[r2SCAN meta-GGA] a-In–Ga–Zn–O with cation ratio In:Ga:Zn = 2:3:1, O atom (bonded to 1 Ga and 3 Zn; 3.02 Å from the defect) at interstitial H (charge -1; as a hydroxyl; nearest metals Zn at 2.3 Å, Zn at 2.4 Å, Ga at 2.5 Å, Ga at 2.6 Å and Zn at 2.7 Å) (remark: such values missed their lab check; a learned potential made the glass; metals trap two of the electrons, and in HSE06 such forms are almost never as stable as charge +1): nuclear quadrupole coupling constant C_Q of ¹⁷O = -2.13 MHz, EFG asymmetry parameter η = 0.73
[r2SCAN with semicore states] amorphous indium gallium oxide with an atomic In:Ga ratio of 3:1, O atom (bonded to 4 In at 2.11 to 2.19 Å), pristine structure from quench run 6 (remark: such values missed their lab check; a learned potential made the glass): nuclear quadrupole coupling constant C_Q of ¹⁷O = -1.94 MHz
[r2SCAN meta-GGA] amorphous In-Ga-Zn oxide (In:Ga:Zn = 1:4:1), O atom (bonded to 2 In, 1 Ga and 1 Zn; 2.72 Å from the defect) at interstitial H (charge -1; as H on metal; nearest metals In at 1.9 Å, In at 2.1 Å, Ga at 2.8 Å, In at 3.0 Å and Ga at 3.0 Å) (remark: such values missed their lab check; a learned potential made the glass; usually not the lowest form at this charge; the sign means little, as η is near 1): nuclear quadrupole coupling constant C_Q of ¹⁷O = -2.54 MHz, EFG asymmetry parameter η = 0.97
[r2SCAN meta-GGA] amorphous indium zinc oxide with an atomic In:Zn ratio of 5:1, O atom (bonded to 4 In; 2.91 Å from the defect) at an O vacancy with one H 3.7 Å away (charge -1; as H on metal; the missing O was bonded to 3 In; the metals nearest to the vacant site are In at 1.9 Å, In at 2.0 Å, In at 2.4 Å, In at 2.7 Å and Zn at 4.0 Å) (remark: such values missed their lab check; a learned potential made the glass; the structure isn't a minimum in HSE06; it may ionize in a larger cell; metals trap two of the electrons, and in HSE06 such forms are almost never as stable as charge +1; the sign means little, as η is near 1): nuclear quadrupole coupling constant C_Q of ¹⁷O = 1.20 MHz, EFG asymmetry parameter η = 0.95